Computed values

[GGA-PBEsol] In1 N6 Sc4 Y1 (space group Cm), +1% equibiaxial strain in (100): strain energy = 2.620 meV per atom, average in-plane stress (σxx + σyy)/2 (tensile > 0) = 3.611 GPa
[MACE-MPA-0 (machine-learned potential)] C4 Nb1 Ta3 (space group Cmmm), +3% equibiaxial strain in (001), other strain components zero: strain energy = 49.93 meV per atom, average in-plane stress (σxx + σyy)/2 (tensile > 0) = 21.87 GPa
[PBE+D3] cubic barium fluoride (space group Fm-3m), uniaxially strained by +0.8% along [111]: strain energy = 0.223 meV per atom, uniaxial stress (tension positive) = 0.515 GPa
[PET-MAD-S 1.6 (machine-learned potential)] GaAl2PAs2 (space group P3m1), +1.5% uniaxial strain along [0001], other dimensions held: strain energy = 2.153 meV per atom, uniaxial stress (tension positive) = 2.094 GPa
[PET-OMAD-S (machine-learned potential)] Co2 In5 Zr4 (space group P2/m), +3% equibiaxial strain in (001), other strain components zero: strain energy = 19.72 meV per atom, average in-plane stress (σxx + σyy)/2 (tensile > 0) = 5.135 GPa
[revPBE] WMoO6 (space group Amm2), +2% biaxial strain in the (001) plane, other dimensions held: strain energy = 11.28 meV per atom, average in-plane stress (σxx + σyy)/2 (tensile > 0) = 5.784 GPa
[PET-OMat-S (machine-learned potential)] NaH2AlCO5 (space group Imma), -2% uniaxial strain along [001]: strain energy = 0.851 meV per atom, uniaxial stress (tension positive) = -1.381 GPa
[GGA-PBE] sodium lanthanum titanate (space group P4/mmm), [100], [001] shear strain component = +5.4%: strain energy = 8.870 meV per atom, shear stress σs = 4.397 GPa
[PBE+D3] Cd1 Mg1 O3 Zn1 (space group P3m1), uniaxial strain ∥ [0001]: +4.5%, transverse dimensions constant: strain energy = 17.44 meV per atom, uniaxial stress (tension positive) = 9.072 GPa
[Buckingham (force field)] titanium dioxide(B), uniaxially strained by +1% along [010]: strain energy = 1.084 meV per atom, uniaxial stress (tension positive) = 2.889 GPa
[GGA-PBE] tetragonal potassium niobate, -1.6% equibiaxial strain in (001): strain energy = 4.441 meV per atom
[MACE-MPA-0 (machine-learned potential)] O4 Ti1 V1 (space group I-4m2), -0.75% equibiaxial strain in (001): strain energy = 0.895 meV per atom, average in-plane stress (σxx + σyy)/2 (tensile > 0) = -1.634 GPa